Calculated properties

r²SCAN predicts that C_O–Kᵢ in quartz (SiO₂) (space group P3₂21) (net spin 0 μB at charge +3 and 1 μB at charge +2) (remark: it has rearranged away from the named sites; the same atoms are lower as another defect; a lower electronic state was found; the pair isn't bound at some charges; an unsure charge correction; such energies were too low in their lab check) has an Eem for electron capture at q = +3 (vertical, if radiative) of 4.38 eV and an E_opt (vertical), hole photoionization to the valence band from charge +3 of 2.23 eV.

r²SCAN predicts that S_As–V_Ga in GaAs (net spin 1 μB at charge -1 and 0 μB at charge -2) (remark: such energies were too low in their lab check) has an Eem for electron capture at q = -1 (vertical, if radiative) of 0.48 eV, a vertical defect-to-conduction-band transition energy, initial charge -2 of 0.69 eV, a classical (Franck-Condon) emission energy for radiative hole capture at charge -2 of 0.27 eV and an E_opt (vertical), hole photoionization to the valence band from charge -1 of 0.47 eV.

HSE06 predicts that As_Ge–V_Ge in Ge (net spin 1 μB at charge 0 and 0 μB at charge -1) (remark: the spin is unsure; depends on the cell's size; such energies were too low in their lab check) has an Eem for electron capture at q = 0 (vertical, if radiative) of 0.50 eV, a vertical defect-to-conduction-band transition energy, initial charge -1 of 0.71 eV, a classical (Franck-Condon) emission energy for radiative hole capture at charge -1 of 0.08 eV and an E_opt (vertical), hole photoionization to the valence band from charge 0 of 0.29 eV.

DD-r²SCAN predicts that C_Si–C_Si in β-Si₃N₄ (space group P6₃/m) (net spin 1 μB at charge +1 and 0 μB at charge 0, in a metastable form at charge +1) (remark: the pair isn't bound at some charges; such values missed their lab check) has an Eem for electron capture at q = +1 (vertical, if radiative) of 4.65 eV, a vertical defect-to-conduction-band transition energy, initial charge 0 of 6.53 eV, a classical (Franck-Condon) emission energy for radiative hole capture at charge 0 of 0.42 eV and an E_opt (vertical), hole photoionization to the valence band from charge +1 of 2.30 eV.

DD-r²SCAN predicts that a Mn_Ti center in anatase TiO₂ (net spin 4 μB at charge -1 and 5 μB at charge -2) (remark: a lower electronic state was found; the host also self-traps holes; such values missed their lab check) has a classical (Franck-Condon) emission energy for radiative hole capture at charge -2 of 1.81 eV.

HSE06 predicts that La_Hf–Zr_Hf in monoclinic HfO₂ (space group P2₁/c) (net spin 3 μB at charge +2 and 2 μB at charge +1) (remark: such energies were too low in their lab check) has an Eem for electron capture at q = +2 (vertical, if radiative) of 4.23 eV.

r²SCAN predicts that a Na_Al center in AlN (net spin 1 μB at charge -1 and 0 μB at charge -2) (remark: such energies were too low in their lab check) has an Eem for electron capture at q = -1 (vertical, if radiative) of 2.91 eV, a vertical defect-to-conduction-band transition energy, initial charge -2 of 3.91 eV, a classical (Franck-Condon) emission energy for radiative hole capture at charge -2 of 1.00 eV and an E_opt (vertical), hole photoionization to the valence band from charge -1 of 2.00 eV.

DD-r²SCAN predicts that a C_O center in A-La₂O₃ (net spin 1 μB at charge +3 and 2 μB at charge +2, in a metastable form at charge +3) (remark: one charge is never the lowest (negative U); such values missed their lab check) has an Eem for electron capture at q = +3 (vertical, if radiative) of 2.47 eV and a vertical defect-to-conduction-band transition energy, initial charge +2 of 4.95 eV.